First-principles data

Co1 Ni1 Sc1 Si2 [No. 119] by r2SCAN => ε2^inter(0.5 eV) 39, ε2^inter(0.75 eV) 34, ε2^inter(1 eV) 24, ε2^inter(1.25 eV) 19, ε2^inter(1.5 eV) 19, ε2^inter(2 eV) 11
Au2 Pd5 Sc1 [No. 55] by r2SCAN => ε2^inter(0.5 eV) 59, ε2^inter(0.75 eV) 50, ε2^inter(1 eV) 48, ε2^inter(1.25 eV) 41, ε2^inter(1.5 eV) 32, ε2^inter(2 eV) 21
Mg2In5Bi4 [P2/m] by r²SCAN+rVV10 => ε2^inter(3 eV) 14, ε2^inter(5 eV) 2.3
Rh1 Ru1 Sb1 Ti1 [No. 119] by r2SCAN => ε2^inter(3 eV) 27, ε2^inter(5 eV) 8.6
S1 Ti2 [No. 58] by r2SCAN => ε2^inter(3 eV) 15, ε2^inter(5 eV) 7.4
Pt5 Sn2 [No. 123] by r2SCAN => ε2^inter(3 eV) 14, ε2^inter(5 eV) 7.0
Ge2 La1 Rh5 [No. 71] by r2SCAN => ε2^inter(0.5 eV) 72, ε2^inter(0.75 eV) 58, ε2^inter(1 eV) 48, ε2^inter(1.25 eV) 35, ε2^inter(1.5 eV) 29, ε2^inter(2 eV) 22
Y2ZrRh2 [Immm] by r2SCAN => ε2^inter(0.5 eV) 64, ε2^inter(0.75 eV) 65, ε2^inter(1 eV) 43, ε2^inter(1.25 eV) 30, ε2^inter(1.5 eV) 25, ε2^inter(2 eV) 21
Ga6 Mg1 Zn6 [No. 71] by r2SCAN => ε2^inter(0.5 eV) 203, ε2^inter(0.75 eV) 184, ε2^inter(1 eV) 122, ε2^inter(1.25 eV) 78, ε2^inter(1.5 eV) 57, ε2^inter(2 eV) 29
Ba2 Pd1 Si1 [No. 38] by r2SCAN => ε2^inter(0.5 eV) 23, ε2^inter(0.75 eV) 20, ε2^inter(1 eV) 17, ε2^inter(1.25 eV) 13, ε2^inter(1.5 eV) 12, ε2^inter(2 eV) 13
Sc2NiSi2 [P4/mbm] by r2SCAN => ε2^inter(0.5 eV) 43, ε2^inter(0.75 eV) 27, ε2^inter(1 eV) 17, ε2^inter(1.25 eV) 20, ε2^inter(1.5 eV) 18, ε2^inter(2 eV) 23
CuAuGa2Te4 [I-42m] by r²SCAN+rVV10 => ε2^inter(0.5 eV) 3.4, ε2^inter(0.75 eV) 3.8, ε2^inter(1 eV) 5.4, ε2^inter(1.25 eV) 7.7, ε2^inter(1.5 eV) 8.1, ε2^inter(2 eV) 5.5
Co1 Cu2 Rh1 Sc4 [No. 166] by r2SCAN => ε2^inter(0.5 eV) 67, ε2^inter(0.75 eV) 33, ε2^inter(1 eV) 24, ε2^inter(1.25 eV) 20, ε2^inter(1.5 eV) 15, ε2^inter(2 eV) 12
ordered La2AsSe0.75S0.25 [No. 166] by r²SCAN+rVV10 => ε2^inter(3 eV) 5.1, ε2^inter(5 eV) 7.6
Sr2Co2O5 [Ima2] by r²SCAN+U => ε2^inter(3 eV) 3.8, ε2^inter(5 eV) 1.6
ScNi4Rh [F-43m] by r2SCAN => ε2^inter(3 eV) 14, ε2^inter(5 eV) 7.6